Computed values

GaZr4N3 (P63/mmc) was studied in r2SCAN+rVV10, where its formation energy from the elements equals -1.68 eV per atom.
InScSe₂ (R3̄m) was studied in HSEsol, where its calculated direct band gap equals 1.43 eV, its density equals 5.36 g/cm³ and its E_hull (compound itself excluded from the hull) equals 48 meV atom⁻¹.
InZn₂CuSe₄ (I4̄2m) was studied in HSE06+D3, where its formation energy from the elements equals -0.68 eV per atom.
Ag₁₆Cd₇Ge₈TcTe₈Se₂₄ (Cm) was studied in DFT-r2SCAN, where its calculated bandgap energy equals 0.06 eV.
Within DFT-HSE06, MgZn4S5 (P3m1) is found to have a calculated direct band gap of 3.50 eV.
Within derived from HSE06, and from the study of doping limits (r2SCAN, against HSE06's band edges), cubic double perovskite AlSr₂SbO₆ is found to have a separation of the n-type and p-type Fermi-level pinning energies of 2.42 eV.
LuGa(BO3)2 (R-3) was studied in DFT-r2SCAN, where its high-frequency dielectric constant ε∞ (r2SCAN) equals 3.36.
A He interstitial defect in spinel Rh₂CdO₄ was studied in DFT-r2SCAN, where its change in total magnetic moment of the cell on adding one He atom equals 0.00 μB.
Within r2SCAN+rVV10, ordered Mg₀.₂₅Hg₀.₂₅Cd₀.₅Se (I4̄2m) is found to have a shear modulus of 15 GPa and an elastic modulus of 40 GPa.
Within DFT-r2SCAN, Mn4Co8Ga3Ge (R-3m) is found to have a calculated bandgap energy of 0.00 eV.
Within DFT-r2SCAN, ThAsTe (P4/nmm) is found to have a formation energy from the elements of -1.36 eV per atom.
CdMg₂O₃ (P3̄m1) was studied in r2SCAN+rVV10, where its average volume per atom equals 10.5 Å^3/atom.
A (112̄0)-oriented surface of hexagonal BeLiSb was studied in r2SCAN+rVV10, where its surface formation energy equals 0.84 J m⁻².
Within r2SCAN, for its lowest face, V₂Sr₃O₈ (R3̄m) is found to have a γs of 0.70 J m⁻² and an E_vac − E_VBM for this surface of 6.80 eV.
Within DFT-r2SCAN, Pu₂O₂Te (I4/mmm) is found to have a bulk elastic modulus of 74 GPa.
When Ag2CrO4 (Pnma) is measured, the density is 5.6 g/cm³. Ag2CrO4 (Pnma) was studied in DFT-r2SCAN, where its density equals 5.74 g/cm³, its E_hull (compound itself excluded from the hull) equals -54 meV atom⁻¹ and its cohesive energy of the solid equals 4.11 eV per atom.
The (101) surface of Ta4Pd3Te16 (C2/m) was studied in r2SCAN+rVV10, where its surface formation energy equals 0.27 J m⁻².
A (100)-oriented surface of LiGeSbO₅ (Cc) was studied in r2SCAN+rVV10 (remark: may be polar), where its surface formation energy equals 1.45 J m⁻².
N₈O₁₆BiSb₇F₄₈ (Immm) was studied in optB86b-vdW, where its formation energy from the elements equals -1.66 eV per atom.
PdLi₂ (P6/mmm) was studied in DFT-r2SCAN, where its magnetization M equals 0.00 Bohr magnetons per atom.
Within DFT-r2SCAN, CrSc₂₃Y₈O₄₈ (P2) is found to have a bulk elastic modulus of 176 GPa.
Bi₄Rb₂Se₇ (P2₁/m) was studied in DFT-HSE06, where its calculated bandgap energy equals 1.21 eV.
Within DFT-r2SCAN, scheelite VSmO₄ is found to have a formation energy from the elements of -3.26 eV per atom.
Al₄SrO₇ (C2/c) was studied in r2SCAN+rVV10, where its electron DOS mass equals 0.43 m_e, its hole density-of-states effective mass equals 6.45 m_e, its minimum interband spacing to the next-higher band over near-edge electron states equals 2.43 eV, its electron effective mass in the lightest direction equals 0.42 m_e, its largest principal value of the conduction-band effective mass tensor equals 0.45 m_e and its energy separation between the CBM and the opposite-spin conduction band edge equals 0.00 eV.